Calculated properties

Calculations on Pr3O4I in Cmcm with r2SCAN, of the electrons alone, at long wavelengths yield a birefringence of 0.012 and a refractive index of 2.054.
With r2SCAN meta-GGA, we obtain for Sc2Pt in Pnma, #62 a density of 7.75 g/cm³, an energy above competing phases of -56 meV/atom, a cohesive energy of 5.63 eV/atom and a states at Fermi level of 0.96 per eV per atom.
Calculations on Gd2Co2Al in Immm, #71 with r2SCAN meta-GGA yield a net magnetic moment of 2.60 μB per atom.
Calculations on Ag2HgSnTe4 in I-4, #82 (temperature: 300) with r2SCAN+rVV10 (remark: without scattering by electrons) yield a lattice thermal conductivity in its best direction at 300 K by the Boltzmann equation in r2SCAN of 0.62 W/(m K), a mean lattice thermal conductivity with one isotope of each element at 300 K by the Boltzmann equation in r2SCAN of 0.59 W/(m K), a lattice thermal conductivity along a at 300 K by the Boltzmann equation in r2SCAN of 0.62 W/(m K), a lattice thermal conductivity along b at 300 K by the Boltzmann equation in r2SCAN of 0.62 W/(m K) and a lattice thermal conductivity along c at 300 K by the Boltzmann equation in r2SCAN of 0.54 W/(m K).